[r2SCAN+D3(BJ)] NbPt₃S₈ (P3̄m1): theoretical density = 6.801 g/cm^3, ⟨dNN⟩ = 2.408 angstrom, length of lattice vector a = 3.507 angstrom, c lattice constant = 21.43 angstrom, average nearest-neighbor distance at the 6-coordinate Nb site = 2.500 angstrom
[DFT-HSE06] Lu₃Ta₂N₅O₂ (I4/mmm): theoretical E_gap = 1.24 eV
[mBEEF] RuGaC (P2₁/m) (remark: doubtful: it includes the strain energy of another functional's geometry): formation energy per atom = 0.48 eV per atom
[TM] AgAu2InBi2 (P-4m2), on the lattice of AgAu2InSb2: density of states N(E) averaged over approximately EF ± 0.2 eV = 0.351 states/eV per atom
[MACE-MPA-0 (machine-learned potential)] Sr₂NbO₄ (I4/mmm): C44 = 41.12 GPa, VRH Poisson's ratio = 0.311, polycrystalline longitudinal elastic wave velocity vl = 5.947 km/s, transverse sound velocity vt of the polycrystalline aggregate = 3.115 km/s, θD from the mean sound velocity = 420.6 K
[PET-OMat-S (machine-learned potential)] Sr₄MgS₅ (I4/mmm): GH = 32.98 GPa, E_VRH = 81.05 GPa, C11 = 89.31 GPa, C12 = 36.32 GPa, C13 = 21.98 GPa, C33 = 109.0 GPa
[MACE-MPA-0 (machine-learned potential)] Pd6PbSb (C2/m), C2/m order: GH = 39.73 GPa, E_VRH = 108.7 GPa, largest normal-mode wavenumber at the simulation cell's Brillouin-zone center = 170.6 1/cm, relative energy vs. P4/mmm ordering = -1.773 meV per atom, VRH Poisson's ratio = 0.368, polycrystalline longitudinal elastic wave velocity vl = 4.041 km/s
[DFT-r2SCAN] MoRu₂Ni (P4/mmm), cell parameters taken from NbRu₂Ni: ⟨dNN⟩ = 2.674 angstrom, average nearest-neighbor distance at the 12-coordinate Mo site = 2.687 angstrom